formula, system, method, remark, molecular desorption activation energy from the local Arrhenius slope at 250 °C [eV], log10(k_des/s⁻¹) for molecular desorption at 150 °C, log10(k_des/s⁻¹) for molecular desorption at 250 °C, log10(k_des/s⁻¹) for molecular desorption at 350 °C
a-HfO2 slab with 6.7 surface OH per nm², "trimethylgallium adsorbed on a full inhibitor layer of butanethiol (bound by BuSH + OH* → C4H9S* + H2O; 3.3 per nm²), 1.19 nm² cell", transition-state theory on ωB97M-V//r2SCAN+rVV10, not checked against measurements; one patch of a glass that a learned potential made; with estimated vibrations, 0.95, 8.6, 10.8, 12.2